Calculated properties

[PET-OMAD-S (machine-learned potential)] rhombohedral In4PSb3 in R3m: elastic constant C44 = 18.42 GPa, Poisson's ratio (Hill average) = 0.303, Vickers hardness (empirical estimate) = 3.097 GPa, longitudinal speed of sound in a polycrystal = 3.627 km/s, transverse speed of sound in a polycrystal = 1.927 km/s, elastic Debye temperature = 201.6 K
[r2SCAN] CuIn2 in Fm-3m: elastic constant C44 = 34.63 GPa, Poisson's ratio (Hill average) = 0.286, longitudinal speed of sound in a polycrystal = 3.782 km/s, transverse speed of sound in a polycrystal = 2.070 km/s, elastic Debye temperature = 249.8 K
[PET-OMat-S (machine-learned potential)] hexagonal Y3AuNiCuAl3 in P-6: elastic constant C44 = 55.62 GPa, Poisson's ratio (Hill average) = 0.353, longitudinal speed of sound in a polycrystal = 4.418 km/s, transverse speed of sound in a polycrystal = 2.107 km/s, elastic Debye temperature = 261.9 K
[PET-OMAD-S (machine-learned potential)] Sc4YN5 in I4/m: elastic constant C44 = 146.7 GPa, Poisson's ratio (Hill average) = 0.191, longitudinal speed of sound in a polycrystal = 9.024 km/s, transverse speed of sound in a polycrystal = 5.578 km/s, elastic Debye temperature = 804.5 K